According to r²SCAN, intermetallic BaPdPtSn2 in P4/nmm has a D(E_F) with spin-orbit interaction of 0.50 per eV per atom. According to r²SCAN+rVV10, C10H14F3NO3S in P2_1 has a volume of 9.5 Å³/atom. According to r²SCAN, intermetallic CuAu2ZnAl in P2_1/m has a Cu 3d projected DOS at the Fermi level (states/eV per Cu atom) of 0.052, an Au 5d projected DOS at the Fermi level (states/eV per Au atom) of 0.052, a Zn 3d projected DOS at the Fermi level (states/eV per Zn atom) of 0.005 and an Al 3p projected DOS at the Fermi level (states/eV per Al atom) of 0.26. At the r²SCAN+rVV10 shifted to the HSE06 gap level, the bismuth gallium sulfide Bi3GaS6 in Cmc2_1 shows a calculated offset of the absorption onset above the band gap of 0.23 eV, a threshold energy for direct absorption of 10 per micrometer of 2.53 eV, a 589 nm absorption coefficient due to k-conserving transitions of 0.00 per μm and a theoretical maximum power conversion efficiency of a 0.5 μm thick solar cell from direct absorption of 13.5 %. According to r²SCAN+rVV10, the barium platinum selenide Ba5PtSe4 in I4/mmm has a conduction-band effective mass of 0.35 mₑ. According to r²SCAN, Ga2GeS in I-42d has a second-order elastic constant C11 of 97.5 GPa, a second-order elastic constant C12 of 51.1 GPa, a second-order elastic constant C13 of 45.3 GPa, a second-order elastic constant C33 of 103 GPa, a second-order elastic constant C44 of 48.6 GPa and a second-order elastic constant C66 of 53.4 GPa. At the r²SCAN level, intermetallic V6Mn5Ni in Immm shows a Ni atomic magnetic moment μ(Ni) of 0.34 μ_B. According to r²SCAN+U, the manganese chromium titanium oxide Mn3Cr3Ti2O16 in P1 has a minimum Cr–O interatomic distance of 1.83 Å, a minimum Ti–O interatomic distance of 1.86 Å and a minimum Mn–O interatomic distance of 1.88 Å. At the r²SCAN level, intermetallic Mg5Zn3 in P6_3/mcm shows a Zn 3d projected DOS at the Fermi level (states/eV per Zn atom) of 0.003. According to r²SCAN+rVV10, black P in Cmce has an absorption cross section per unit volume of a small sphere in water from 400 to 700 nm of 4.0 μm²/μm³ and an absorption cross section per unit volume of a small sphere in water from 700 to 1350 nm of 0.71 μm²/μm³. According to r²SCAN+rVV10, Cl7Pu3Te in P3m1 has a magnitude of the Pu spin magnetic moment with spin-orbit coupling of 4.57 μ_B and a net spin magnetic moment including spin–orbit interaction of 14.58 μB per formula unit. At the r²SCAN+U level, Sr2FeSbO6 in P21/c shows an electron effective mass m_n* (density of states) of 2.1 mₑ, a conduction band effective density of states N_c at room temperature of 7.5e+19 per cm³, a CB1–CB2 separation within the CBM spin channel of 0.00 eV, a m_h of 0.97 mₑ, a density of states effective mass of holes of 2.2 mₑ and a hole effective density of states (Nv) at room temperature of 8.3e+19 per cm³. At the r²SCAN level, MnPdCu4 in C2/m shows an E_f of -0.10 eV/atom. According to r²SCAN, intermetallic Mg6InBi in P4/mmm has a shear modulus of 21.6 GPa, an elastic modulus (E) of 55.7 GPa, a Poisson ratio (ν) of 0.29, a ρ of 4.24 g/cm^3, an incompressibility K of 44.2 GPa and a universal anisotropic index of 0.04. At the r²SCAN level, the potassium lithium rhodium oxide K4LiRh3O8 in R-3m shows a formation energy relative to the convex hull of 0.0 meV/atom, a crystal binding energy relative to isolated atoms of 4.10 eV/atom and a ρ of 4.99 g/cm^3. According to HSE06, Ge3Hf2Na4O12 in R-3c has a calculated direct gap E_g^dir of 5.53 eV, a calculated E_g^SOC of 5.53 eV and a calculated minimum direct band gap with spin-orbit coupling of 5.53 eV. According to r²SCAN+U, Sr2MnCmO6 in P2_1/c has a calculated E_gap of 0.00 eV. At the r²SCAN level, CN4Sr4 in Pnma shows a r2SCAN band gap without spin-orbit coupling of 1.53 eV. According to r²SCAN, Y2Ta3Si4 in P21/c has an optical reflectivity R at 450 nm of 45 %, an optical reflectivity R at 550 nm of 47 %, an optical reflectivity R at 633 nm of 49 % and an optical reflectivity R at 650 nm of 50 %. At the r²SCAN level, intermetallic CaV2Ir2 in I4/mmm shows an imaginary part of the interband dielectric function at 0.5 eV of 65, an imaginary part of the interband dielectric function at 0.75 eV of 50, an imaginary part of the interband dielectric function at 1 eV of 40, an imaginary part of the interband dielectric function at 1.25 eV of 25, an imaginary part of the interband dielectric function at 1.5 eV of 21 and an imaginary part of the interband dielectric function at 2 eV of 18. At the r²SCAN shifted to the HSE06 gap level, Fr3Cm(PO4)2 in P-3m1 shows a refractive index for 589 nm light polarised normal to the c axis of 1.74 and a refractive index n_c at 589 nm of 1.71. According to r²SCAN+rVV10, C12H18N4NiO3 in P-1 has a ⟨V_Bader⟩(N) of 11.5 Å3, a ⟨V_Bader⟩(H) of 5.5 Å3, a ⟨V_Bader⟩(Ni) of 12.0 Å3, a ⟨V_Bader⟩(C) of 7.6 Å3 and a ⟨V_Bader⟩(O) of 17.9 Å3. At the r²SCAN+U level, Ti2VO5(OH) in P21/c shows a size of the H NMR quadrupolar coupling C_Q of 0.258 MHz and a highest H NQR frequency of 0.195 MHz. According to r²SCAN+U, the lithium vanadium fluoride Li4VF7 in F-43m has a magnetization of 0.16 T.